Relaxed structures from a DFT study of the aqueous cleavage of the Si-Si bond of Si(OH)2-Si on an edge of a ten-atom cage cut from silicon and capped with H, as on a (100) face (a cluster model of silicon) by HF2⁻; 3 further explicit waters

They can include metastable forms and fragments. Learned potentials proposed many of the starting structures.

An intermediate (2 F, 23 H, 5 O and 10 Si atoms, charge -1, singlet), relaxed in B3LYP-D4 in a continuum of water:
40
pbc="F F F"
O -0.26 -0.355 1.532
Si -0.055 -1.489 -0.047
O -0.234 -2.801 1.01
Si -1.909 -0.411 -1.029
Si -1.982 1.843 -0.386
Si 0.06 2.879 -0.909
Si 0.365 2.756 -3.234
Si 0.462 0.507 -3.903
Si -1.596 -0.484 -3.352
Si 2.298 -0.494 -2.828
Si 1.997 -0.419 -0.503
Si 1.906 1.845 0.11
F 1.289 -0.377 3.461
F 0.127 -2.573 -1.404
O -2.452 -0.605 3.002
O -0.725 -0.524 5.108
O 1.676 -2.974 3.096
H -1.138 -0.436 2.008
H -0.233 -3.649 0.54
H -3.2 -1.076 -0.676
H -2.282 1.987 1.066
H -3.057 2.565 -1.127
H 0.009 4.316 -0.502
H -0.758 3.444 -3.932
H 1.624 3.457 -3.615
H 0.662 0.451 -5.383
H -2.665 0.279 -4.06
H -1.65 -1.883 -3.859
H 2.475 -1.892 -3.308
H 3.519 0.264 -3.232
H 3.155 -1.078 0.173
H 3.132 2.555 -0.358
H 1.841 2.016 1.587
H 0.441 -0.364 2.289
H -1.938 -0.578 3.851
H -2.99 0.201 3.001
H -0.656 -1.363 5.589
H 0.091 -0.482 4.534
H 1.023 -3.046 2.371
H 1.628 -2.012 3.318
